1. LiCuO (lithium copper oxide) in No. 67: DFT-PBE electron effective mass m* 0.54 mₑ
2. Sr2HfPbO6 (strontium hafnium lead oxide) in No. 225: optB88-vdW electron effective mass m* 0.33 mₑ
3. hafnium titanate (HfTiO4) in No. 12, +1.5% biaxial strain in the (001) plane: DFT (r2SCAN) electron effective mass m* 2.45 mₑ
4. LiCu3O2 in R-3m: DFT-PBEsol (remark: doubtful) electron effective mass m* 1.09 mₑ
5. thortveitite-type cadmium pyroarsenate: DFT-PBE electron effective mass m* 0.26 mₑ
6. Al3InN4 (aluminum indium nitride) in No. 8, -1.5% uniaxial strain along [010]: DFT-PBEsol electron effective mass m* 0.24 mₑ
7. Bi4Se3Te3 in No. 6, +1% biaxial strain in the (001) plane: PBE+D3(BJ) (remark: doubtful: the k-points may have missed a band edge, or a crossing of bands) electron effective mass m* 0.15 mₑ
8. SrAl2HfO6 in R32: DFT-PBE electron effective mass m* 0.62 mₑ
9. BST50 (BaSrTi2O6) in No. 8, +3% biaxial strain in the (001) plane: DFT-PBE electron effective mass m* 0.90 mₑ
10. GaAlS3 (gallium aluminum sulfide) in No. 148: DFT-PBEsol (remark: doubtful) electron effective mass m* 0.15 mₑ
11. Ga3AlO6 (gallium aluminum oxide) in No. 8, -1.5% biaxial strain in the (010) plane: DFT-PBEsol electron effective mass m* 0.28 mₑ
12. Ga2AlN3 (gallium aluminum nitride) in No. 186: DFT-PBE electron effective mass m* 0.21 mₑ
13. Cd3Zn5S8 (cadmium zinc sulfide) in No. 156: DFT (r2SCAN) electron effective mass m* 0.21 mₑ
14. Sc2InGaO6 (scandium indium gallium oxide) in No. 187: DFT-PBE electron effective mass m* 0.38 mₑ
15. In4Ga3As3Sb4 in No. 8: mBJ electron effective mass m* 0.04 mₑ
16. MgCd2Zn2Te5 (magnesium cadmium zinc telluride) in No. 160: optB88-vdW electron effective mass m* 0.07 mₑ